Calculated properties

At the diffusion Monte Carlo on cohesion (with LDA's fixed nodes) level, NaSbTe2 [R-3m] shows a diffusion Monte Carlo cohesive energy of 2.60 eV/atom.

At the DFT-PBE level, NaHg2O2I [P6_222] shows a formation enthalpy of -0.72 eV/atom.

At the r²SCAN+U level, MnB2O4 [P2_1] shows a formation enthalpy of -2.51 eV/atom.

According to r²SCAN+rVV10, Au3NbTe4 [P-42m] has a formation enthalpy of -0.16 eV/atom.

According to DFT-PBE, NbSe2Cl2 [C2/m] has a calculated minimum direct band gap of 1.06 eV.

According to LDA against the same structure, Ba2CrPaO6 [P4/mbm] (compare: structure) has a LDA energy relative to the lower-energy structure reported for its trial of 45 meV per atom.

At the DFT-PBE level, nickel rhodite [Fd-3m] shows a theoretical density of 6.99 g cm⁻³, a formation energy with respect to competing phases of 98 meV per atom, an E_coh of 4.75 eV/atom and a density of states at the Fermi level of 0.62 per eV per atom.

At the DD-RSH-CAM level, CaBe2N2 [I4/mcm] shows a calculated E_gap of 4.46 eV.